Computed values

An O atom (bonded to 2 Si at 1.59 to 1.62 Å with an angle of 144°; 1.7 Å from the defect's centre; 0.2 Å into the amorphous SiO2 from the interface) at a regular Si-Si bond with added Cl (charge -1; 1.1 Å into the Si from the interface) in a stack of Si(001) with an overlayer of SiO2 (model 2) was studied in r²SCAN ΔSCF on HSE06 geometries (remark: atoms' shifts narrowly missed their lab check; one small model of the interface; the passivant doesn't stay bonded at the defect), where its ΔBE (O 1s, same atom, with defect minus without) equals -0.42 eV.

Within r²SCAN+rVV10, the band of the bend of OH bonded to two Al and Hf (the 3rd highest in wavenumber of 3 such; 2 modes per cell) at the reacting site after the step O-H* + Hf(OMe)4 → O-Hf(OMe)3* + MeOH on hydroxylated α-Al2O3(0001) with a bridging OH density of 15.3 nm⁻² (1.4 nm² cell) (remark: such values missed their lab check in r2SCAN+rVV10; the product may have lower forms; less sure, as it couples to atoms that were held) is found to have an intensity-weighted ⟨ν̃_harm⟩ of 823 cm⁻¹ and a ν̃_harm with H replaced by ²H of 630 cm⁻¹.

Within r2SCAN, the all-(111) fcc Cu/rock-salt TiN/fcc Cu junction with 7 atomic planes of N-terminated TiN (listed from the bottom up, matched at 13:9:13 surface cells, strained by up to 1%, each crystal's close-packed rows turned from the last one's by 14° then 14°, the two leads twinned) (remark: an idealized interface) is found to have an interfacial interlayer distance at the lower Cu/TiN interface of 1.75 Å, a d_min(Cu-N) between the bottom Cu and the TiN of 1.91 Å and a d_min(Cu-Ti) between the bottom Cu and the TiN of 2.75 Å.

An In atom (bonded to 5 O at 2.11 to 2.18 Å) in amorphous multicomponent oxide with In, Ga and Zn cations in a mole ratio of 2:2:1 (defect-free, quenched sample 2) was studied in LAK on r²SCAN geometries (remark: such values missed their lab check, which had only other elements; a learned potential made the glass), where its ¹¹⁵In quadrupolar coupling constant C_Q equals 130 MHz.

Within RPBE-D3//r²SCAN+rVV10, H adatom on amorphous HfO2 with 6.7 OH/nm² (coverage 0.84 per nm²) (remark: not checked against measurements; one small patch, and a learned potential made the glass) is found to have an adsorption energy (negative if bound) of -0.58 eV and an E_ads (vs. ½ H2) of 1.71 eV.

A freestanding 0.45-nm-thick (110)-oriented thin film of cubic Mo (molybdenum) in Im-3m, #229 (2 atomic layers, 300 K, current along [001]) was studied in PBEsol on rescaled r²SCAN geometries (remark: not checked against measurements), where its ballistic-limit G/W equals 11.4 G₀/nm, its Sharvin conductance per unit cross section GSh/A equals 1.99 ×10¹⁵ S/m², its (G_bal/A)/(G_bal/A)_bulk equals 1.52 and its bulk-normalized conductivity (CRTA, same τ as bulk) equals 1.19.

A metal with a share of the trapped electrons at an O vacancy (charge 0) in non-crystalline Ga-Zn oxide of metal composition Ga:Zn = 1:1 was studied in r2SCAN (remark: such values missed their lab check; a learned potential made the glass), where its maximum magnitude of C_Q(⁷¹Ga) over 10 such Ga sites equals 37.7 MHz and its SD (1σ) of absolute ⁷¹Ga C_Q values (10 Ga sites) equals 7.2 MHz.

Within HSE06 on r²SCAN geometries, an O atom (neighbours Ga at 1.84 Å (which has 4 O), Zn at 1.89 Å (3 O), In at 2.09 Å (4 O); 2.82 Å from the defect) at an O vacancy (charge +2; the missing O was bonded to 1 In, 1 Ga and 1 Zn; nearest metals In at 2.3 Å, Zn at 2.4 Å, Ga at 2.7 Å, Zn at 2.9 Å and Zn at 3.5 Å) in InGaZnO4 in a low-density amorphous state at 4.75 g/cm³ (remark: such values missed their lab check; a learned potential made the glass; includes a lasting rearrangement of the glass) is found to have a ¹⁷O quadrupole coupling constant (C_Q) of 5.70 MHz and an asymmetry parameter η of the electric field gradient tensor of 0.18.

the attack of the F⁻ ion on Si(SiH3)3–Cl (a cluster mimicking halogen-etched silicon) with Si–Cl bond cleavage under aqueous conditions (2 further explicit waters, etchant at 1 mol/L, associative path) was studied in ωB97M-V/SMD//B3LYP-D4 (remark: this method missed its lab check; no saddle was found, so a constrained structure stands in for it), where its Gibbs energy of the Si–Cl cleavage transition state (TS2) at 25 °C measured from the reactants at infinite separation equals 3.0 kJ mol⁻¹.

Within DD-PBE0 on HSE06 geometries, a pair made of fluorine substituting for oxygen and hydrogen in an interstitial position in alpha-quartz silica (charge -1, spin 1/2, about C1 symmetry, nucleus: O with 2 Si at 1.60 to 1.66 Å, 1.66 Å from the atom with the most spin) (remark: this charge is never the stable one) is found to have an isotropic ¹⁷O HFCC of -55.9 MHz, a ¹⁷O dipolar hyperfine coupling T (A∥ = a_iso + 2T) of -13.8 MHz, an electric quadrupole interaction constant eQV_zz/h of O-17 of -4.88 MHz and a spin density integrated over the atom's Voronoi cell of 0.085 electrons.

Within HSE06 on r²SCAN geometries, an O atom (bonded to 4 In; 2.86 Å from the defect) at interstitial H (charge +1; as a hydroxyl; nearest metals In at 2.6 Å, In at 2.6 Å, In at 2.7 Å, In at 2.8 Å and Zn at 3.5 Å) in amorphous In-Ga-Zn oxide (In:Ga:Zn = 5:1:6) (remark: such values missed their lab check; a learned potential made the glass; includes a lasting rearrangement of the glass) is found to have a ¹⁷O quadrupole coupling constant (C_Q) of 4.45 MHz.

the elementary step CH2CC* + O* → CHCC* + OH* on Ru(10-15) was studied in RPBE//rev-vdW-DF2 (remark: not checked against measurements), where its reaction energy with each species adsorbed separately equals 0.57 eV.

Within ωB97M-V//ωB97X-D3(BJ), gaseous BHF (name: fluorohydridoboron) is found to have an energy of the optimised cation relative to the vertically ionised molecule of -1.32 eV and an E(anion, optimized) − E(anion, neutral geometry) of -0.28 eV.

Ni on N's site in TiTaN2 in I41/amd (an ordered alloy) was studied in r2SCAN, where its Ni Bader charge equals -1.52 e, its Ni magnetic moment equals 0.0 μ_B, its defect relaxation volume equals 9.1 Å^3, its nearest Ni–Ti separation equals 2.21 Å and its nearest Ni–Ta separation equals 2.29 Å.

Within r²SCAN+rVV10, ZrO2 in the monoclinic P21/c phase (clamped to the polar phase's (011) plane at 0% biaxial strain, in its own lowest orientation) is found to have a mass density of 5.619 g/cm³ and an effective polar phonon frequency of 300 cm⁻¹.

Within scalar-relativistic ωB97M-V, an isolated pair of neutral S and Zn atoms (lowest electronic state found, head-on collision, by centre-of-mass energy) (remark: not checked against measurements) is found to have an internuclear separation at closest approach for E = 1 eV of 1.655 Å, an internuclear separation at closest approach for E = 3 eV of 1.563 Å, an internuclear separation at closest approach for E = 10 eV of 1.388 Å, an internuclear separation at closest approach for E = 30 eV of 1.169 Å, an internuclear separation at closest approach for E = 100 eV of 0.903 Å and an internuclear separation at closest approach for E = 300 eV of 0.693 Å.